DFT results

r2SCAN meta-GGA gives Zn substituting for In (9-fold site) in La5In3O [Fmmm] (1 in 12) a substitution energy of 0.9 eV.
r2SCAN meta-GGA predicts that Ga substituting for Zn in ZnIn2Se4 [I41/amd] (1 in 4) has a calculated maximum gap around the Fermi energy of 0.292 eV and a calculated occupied-unoccupied gap of 0.000 eV. As measured, undoped ZnIn2Se4 (thiogallate, I-4) has a band gap of 1.74 eV (300 K, indirect, optical).
HISS gives a (001) slab of LaO<sub>3</sub> [#63] (10.4 Å thick layer) (remark: doubtful: the cell's symmetry or starting geometry may have kept it from a lower structure) a work function Φ of 5.8 eV.
r2SCAN meta-GGA gives a neutral Cu interstitial in LaNbO4 [P2/c] (24-atom cell) (remark: doubtful: the run may have ended in a false, metastable or unconverged electronic or spin state) a cell spin magnetic moment of 0.052 μB and a max. atomic spin moment m<sub>s</sub> of 0.019 μB.
SevenNet-0 (machine-learned potential) gives a neutral Ag vacancy in BaAg2F8 [I422] (33-atom cell, from the pure elements) (remark: doubtful: it relaxed to a cell whose proportions differ from the given one's by over 8%) an E<sub>f</sub> of 5.7 eV.
r2SCAN meta-GGA gives Y<sub>Ag</sub> in silver tetracyanoborate (AgBC<sub>4</sub>N<sub>4</sub>) [#215] (1 of 4 replaced) a cell spin magnetic moment of 2 μB and a max. atomic spin moment m<sub>s</sub> of 0.226 μB.
DFT (PBEsol) gives Ni<sub>Co</sub> (8-fold site) in FeCo<sub>4</sub>Ga<sub>3</sub> [#166] (1 of 16 replaced) a substitution energy of 0.0 eV.
r²SCAN+rVV10 gives W<sub>V</sub> in Sc<sub>2</sub>VNi<sub>9</sub> [#123] (1 of 4 replaced) a density of states N(E) averaged over approximately E<sub>F</sub> ± 0.4 eV of 0.593 states/eV per atom.
PBEsol+U gives Sr<sub>Nb</sub> in monoclinic yttrium orthoniobate (1 of 4 replaced) a cell spin magnetic moment of 3 μB and a max. atomic spin moment m<sub>s</sub> of 0.554 μB.
r2SCAN meta-GGA predicts that Sn<sub>4</sub>Ge<sub>11</sub>Si [#156] has a lattice constant a of 4.147 Å and a c of 27.49 Å.
HSE06 hybrid DFT gives neutral v<sub>Co</sub> in Hf<sub>2</sub>V<sub>3</sub>Co [#166] (supercell size: 24 atoms, reference: pure elements) (remark: doubtful: it includes the strain energy of another functional's geometry) an E<sub>f</sub> of 3.7 eV.
WC predicts that Zn<sub>Cr</sub> in NaCaCrH<sub>6</sub> [#216] (1 of 4 replaced) has a cell spin magnetic moment of 10 μB and a max. atomic spin moment m<sub>s</sub> of 2.580 μB.
HSE06 hybrid DFT predicts that a (10-10) slab of Nb<sub>2</sub>CuZn<sub>3</sub> [#194] (13.0 Å thick layer) has a work function Φ of 3.8 eV.
r2SCAN meta-GGA gives Sr<sub>2</sub>MgIn<sub>2</sub> [#127] a lattice constant a of 8.010 Å and a c of 5.209 Å.
MS1 predicts that Br<sub>O</sub> (site 4 of 4) in TiVO<sub>4</sub> [#11] (1 of 16 replaced) has a cell spin magnetic moment of 5 μB and a max. atomic spin moment m<sub>s</sub> of 1.603 μB.
r2SCAN meta-GGA gives a (010) slab of Rh<sub>2</sub>B [#62] (5.7 Å thick layer) a work function Φ of 4.9 eV.